Task: estimate the r²SCAN+U+rVV10 result for AgCl$_8$MnPb$_2$ (space group P2/m, No. 10).
Answer: silver 4d density of states at the Fermi energy per eV per silver atom 0.95, lead 6s density of states at the Fermi energy per eV per lead atom 0.15, lead 6p density of states at the Fermi energy per eV per lead atom 0.026, manganese 3d density of states at the Fermi energy per eV per manganese atom 0.32 and chlorine 3p density of states at the Fermi energy per eV per chlorine atom 0.31

Q: What does r2SCAN give for As$_4$Pd$_3$SnSr$_2$ (space group P$\bar{4}$m2, No. 115)?
A: The strontium 4d density of states at the Fermi energy per eV per strontium atom is 0.17, the palladium 4d density of states at the Fermi energy per eV per palladium atom is 0.31, the tin 5s density of states at the Fermi energy per eV per tin atom is 0.12, the tin 5p density of states at the Fermi energy per eV per tin atom is 0.14, the arsenic 4s density of states at the Fermi energy per eV per arsenic atom is 0.041 and the arsenic 4p density of states at the Fermi energy per eV per arsenic atom is 0.42.

Q: What does r2SCAN give for Ni9Cu2Ga (space group P4/mmm)?
A: The nickel 3d density of states at the Fermi energy per eV per nickel atom is 0.77, the copper 3d density of states at the Fermi energy per eV per copper atom is 0.27, the gallium 4s density of states at the Fermi energy per eV per gallium atom is 0.11 and the gallium 4p density of states at the Fermi energy per eV per gallium atom is 0.18.

Task: estimate the r2SCAN result for B$_4$MgTi (space group P6/mmm, No. 191).
Answer: titanium 3d density of states at the Fermi energy per eV per titanium atom 0.41 and boron 2p density of states at the Fermi energy per eV per boron atom 0.073

Q: What does r2SCAN give for Au$_4$LaZn$_2$ (space group I4/mmm, No. 139)?
A: The lanthanum 5d density of states at the Fermi energy per eV per lanthanum atom is 0.89, the lanthanum 4f density of states at the Fermi energy per eV per lanthanum atom is 0.12, the gold 5d density of states at the Fermi energy per eV per gold atom is 0.062 and the zinc 3d density of states at the Fermi energy per eV per zinc atom is 0.006.

Q: What does r2SCAN give for CrMo$_4$Nb (space group P4/mmm, No. 123)?
A: The niobium 4d density of states at the Fermi energy per eV per niobium atom is 0.33, the molybdenum 4d density of states at the Fermi energy per eV per molybdenum atom is 0.32 and the chromium 3d density of states at the Fermi energy per eV per chromium atom is 0.51.

Task: estimate the r2SCAN result for GeNi$_4$P (space group Pnma, No. 62).
Answer: nickel 3d density of states at the Fermi energy per eV per nickel atom 0.40, germanium 4s density of states at the Fermi energy per eV per germanium atom 0.071, germanium 4p density of states at the Fermi energy per eV per germanium atom 0.28 and phosphorus 3p density of states at the Fermi energy per eV per phosphorus atom 0.27

Task: estimate the r2SCAN result for Ru$_2$SnU$_2$ (space group P4/mbm, No. 127).
Answer: uranium 6d density of states at the Fermi energy per eV per uranium atom 0.29, uranium 5f density of states at the Fermi energy per eV per uranium atom 1.62, ruthenium 4d density of states at the Fermi energy per eV per ruthenium atom 0.28, tin 5s density of states at the Fermi energy per eV per tin atom 0.033 and tin 5p density of states at the Fermi energy per eV per tin atom 0.19

Task: estimate the r2SCAN result for Be$_{15}$Cu$_2$Hf$_2$ (space group R$\bar{3}$m, No. 166).
Answer: hafnium 5d density of states at the Fermi energy per eV per hafnium atom 0.58 and copper 3d density of states at the Fermi energy per eV per copper atom 0.11

Task: estimate the r2SCAN result for Ag$_2$Al$_2$Au$_3$ (space group C2/m, No. 12).
Answer: silver 4d density of states at the Fermi energy per eV per silver atom 0.050, gold 5d density of states at the Fermi energy per eV per gold atom 0.076 and aluminum 3p density of states at the Fermi energy per eV per aluminum atom 0.39

Task: estimate the r2SCAN result for Cu$_2$GaPt (space group P4/mmm, No. 123).
Answer: copper 3d density of states at the Fermi energy per eV per copper atom 0.17, platinum 5d density of states at the Fermi energy per eV per platinum atom 0.40, gallium 4s density of states at the Fermi energy per eV per gallium atom 0.060 and gallium 4p density of states at the Fermi energy per eV per gallium atom 0.56

Q: What does r2SCAN give for LaNi$_{12}$ (space group I4/mmm, No. 139)?
A: The lanthanum 5d density of states at the Fermi energy per eV per lanthanum atom is 0.26, the lanthanum 4f density of states at the Fermi energy per eV per lanthanum atom is 0.045 and the nickel 3d density of states at the Fermi energy per eV per nickel atom is 1.09.

Q: What does r²SCAN+U give for Co$_2$O$_{15}$P$_5$ (space group P2/c, No. 13)?
A: The cobalt 3d density of states at the Fermi energy per eV per cobalt atom is 1.73, the phosphorus 3p density of states at the Fermi energy per eV per phosphorus atom is 0.009 and the oxygen 2p density of states at the Fermi energy per eV per oxygen atom is 0.087.

Task: estimate the r2SCAN result for Mg$_2$Pt$_4$Si$_3$ (space group Cmce, No. 64).
Answer: platinum 5d density of states at the Fermi energy per eV per platinum atom 0.19 and silicon 3p density of states at the Fermi energy per eV per silicon atom 0.36

Task: estimate the r2SCAN result for AuBa$_4$Zn$_3$ (space group Pmm2, No. 25).
Answer: barium 5d density of states at the Fermi energy per eV per barium atom 1.22, gold 5d density of states at the Fermi energy per eV per gold atom 0.058 and zinc 3d density of states at the Fermi energy per eV per zinc atom 0.006

Task: estimate the r2SCAN result for Sc2Ni3Ga5 (space group Cmc21).
Answer: scandium 3d density of states at the Fermi energy per eV per scandium atom 0.59, nickel 3d density of states at the Fermi energy per eV per nickel atom 0.36, gallium 4s density of states at the Fermi energy per eV per gallium atom 0.034 and gallium 4p density of states at the Fermi energy per eV per gallium atom 0.27

Task: estimate the r2SCAN result for Ba2Zn2GeSi (space group #99).
Answer: barium 5d density of states at the Fermi energy per eV per barium atom 0.11, zinc 3d density of states at the Fermi energy per eV per zinc atom 0.005, germanium 4s density of states at the Fermi energy per eV per germanium atom 0.005, germanium 4p density of states at the Fermi energy per eV per germanium atom 0.18 and silicon 3p density of states at the Fermi energy per eV per silicon atom 0.17

Task: estimate the r2SCAN result for Gd3In5 (space group Cmcm).
Answer: gadolinium 5d density of states at the Fermi energy per eV per gadolinium atom 0.79, gadolinium 4f density of states at the Fermi energy per eV per gadolinium atom 0.040, indium 5s density of states at the Fermi energy per eV per indium atom 0.034 and indium 5p density of states at the Fermi energy per eV per indium atom 0.29

Task: estimate the r²SCAN+rVV10 result for Bi$_2$HgSr$_2$ (space group Cmc2$_1$, No. 36).
Answer: strontium 4d density of states at the Fermi energy per eV per strontium atom 0.001, mercury 5d density of states at the Fermi energy per eV per mercury atom 0.00, bismuth 6s density of states at the Fermi energy per eV per bismuth atom 0.00 and bismuth 6p density of states at the Fermi energy per eV per bismuth atom 0.008

Q: What does r2SCAN give for AgCuSb (space group I4/mmm, No. 139)?
A: The copper 3d density of states at the Fermi energy per eV per copper atom is 0.12, the silver 4d density of states at the Fermi energy per eV per silver atom is 0.063, the antimony 5s density of states at the Fermi energy per eV per antimony atom is 0.041 and the antimony 5p density of states at the Fermi energy per eV per antimony atom is 0.65.

Task: estimate the r²SCAN+rVV10 result for CaScSe$_4$Sr$_2$ (space group P2/m, No. 10).
Answer: strontium 4d density of states at the Fermi energy per eV per strontium atom 0.29, calcium 3d density of states at the Fermi energy per eV per calcium atom 0.18, scandium 3d density of states at the Fermi energy per eV per scandium atom 1.49 and selenium 4p density of states at the Fermi energy per eV per selenium atom 0.035

Task: estimate the r2SCAN result for Ta$_6$TiW$_5$ (space group Immm, No. 71).
Answer: titanium 3d density of states at the Fermi energy per eV per titanium atom 1.68, tantalum 5d density of states at the Fermi energy per eV per tantalum atom 0.59 and tungsten 5d density of states at the Fermi energy per eV per tungsten atom 0.58

Task: estimate the r2SCAN result for PuNi3-type Ni$_3$Y.
Answer: yttrium 4d density of states at the Fermi energy per eV per yttrium atom 0.42 and nickel 3d density of states at the Fermi energy per eV per nickel atom 0.66

Task: estimate the r2SCAN result for ScIr2Al (space group P4/mmm).
Answer: scandium 3d density of states at the Fermi energy per eV per scandium atom 0.031, iridium 5d density of states at the Fermi energy per eV per iridium atom 0.15 and aluminum 3p density of states at the Fermi energy per eV per aluminum atom 0.047

Q: What does r²SCAN+rVV10 give for AuBa$_2$Te$_3$ (space group Cmcm, No. 63)?
A: The barium 5d density of states at the Fermi energy per eV per barium atom is 0.11, the gold 5d density of states at the Fermi energy per eV per gold atom is 0.30, the tellurium 5s density of states at the Fermi energy per eV per tellurium atom is 0.006 and the tellurium 5p density of states at the Fermi energy per eV per tellurium atom is 0.66.

Task: estimate the r2SCAN result for RuSnTiV (space group F$\bar{4}$3m, No. 216).
Answer: titanium 3d density of states at the Fermi energy per eV per titanium atom 0.077, vanadium 3d density of states at the Fermi energy per eV per vanadium atom 0.045, ruthenium 4d density of states at the Fermi energy per eV per ruthenium atom 0.008, tin 5s density of states at the Fermi energy per eV per tin atom 0.002 and tin 5p density of states at the Fermi energy per eV per tin atom 0.005

Task: estimate the r2SCAN result for CoFeScSi$_2$ (space group I$\bar{4}$m2, No. 119).
Answer: scandium 3d density of states at the Fermi energy per eV per scandium atom 0.49, iron 3d density of states at the Fermi energy per eV per iron atom 0.76, cobalt 3d density of states at the Fermi energy per eV per cobalt atom 0.41 and silicon 3p density of states at the Fermi energy per eV per silicon atom 0.12

Q: What does r2SCAN give for Ga$_2$IrPtSr (space group P4/nmm, No. 129)?
A: The strontium 4d density of states at the Fermi energy per eV per strontium atom is 0.31, the iridium 5d density of states at the Fermi energy per eV per iridium atom is 0.45, the platinum 5d density of states at the Fermi energy per eV per platinum atom is 0.54, the gallium 4s density of states at the Fermi energy per eV per gallium atom is 0.067 and the gallium 4p density of states at the Fermi energy per eV per gallium atom is 0.39.

Q: What does r2SCAN give for Y3Rh4Ge13 (space group Pm-3n)?
A: The yttrium 4d density of states at the Fermi energy per eV per yttrium atom is 0.27, the rhodium 4d density of states at the Fermi energy per eV per rhodium atom is 0.19, the germanium 4s density of states at the Fermi energy per eV per germanium atom is 0.039 and the germanium 4p density of states at the Fermi energy per eV per germanium atom is 0.24.

Q: What does r2SCAN give for Ga$_2$In$_3$Sr (space group Immm, No. 71)?
A: The strontium 4d density of states at the Fermi energy per eV per strontium atom is 0.32, the indium 5s density of states at the Fermi energy per eV per indium atom is 0.090, the indium 5p density of states at the Fermi energy per eV per indium atom is 0.26, the gallium 4s density of states at the Fermi energy per eV per gallium atom is 0.084 and the gallium 4p density of states at the Fermi energy per eV per gallium atom is 0.23.

Q: What does r²SCAN+rVV10 give for BiSr (space group P4/mmm, No. 123)?
A: The strontium 4d density of states at the Fermi energy per eV per strontium atom is 0.24, the bismuth 6s density of states at the Fermi energy per eV per bismuth atom is 0.019 and the bismuth 6p density of states at the Fermi energy per eV per bismuth atom is 0.71.

Task: estimate the r2SCAN result for DyPt2Ge2 (space group P4/nmm).
Answer: dysprosium 5d density of states at the Fermi energy per eV per dysprosium atom 0.73, platinum 5d density of states at the Fermi energy per eV per platinum atom 0.38, germanium 4s density of states at the Fermi energy per eV per germanium atom 0.088 and germanium 4p density of states at the Fermi energy per eV per germanium atom 0.35